Computed values

Formula	Space group	System	Theory	Remark	Result
NiAs-type PtSn	P63/mmc	neutral Sn vacancy, 32-atom cell	DFT-PBEsol	-	density of states within about 0.4 eV of the Fermi level 0.384 states/eV per atom
AgCuNiSn	F-43m	-	DFT-PBE	-	computed band gap 0.00 eV
NiAl₃	P2₁/m	-	DFT-r2SCAN	-	density of states within about 0.2 eV of the Fermi level 0.369 states/eV per atom
ZrTiSi2	Pmc21	(010) surface, 5.1 Å film	PW91	doubtful: it includes the strain energy of another functional's geometry	surface energy 2.20 J/m²
Zn₆S₄TeSe	R3	Ag_Zn (next to 3 S and 1 Te), 1 of 12 replaced	PW91	doubtful: it includes the strain energy of another functional's geometry	substitution energy 1.91 eV
Pb₅SeTe₄	R-3m	-	HSEsol	-	computed band gap 0.92 eV
InOCl	Pmmn	sheet, layer number N = 1	DFT-HSE06	-	computed band gap 4.14 eV
TaZrN	P31m	-	DFT-r2SCAN	-	volume 14.5 Å³ per atom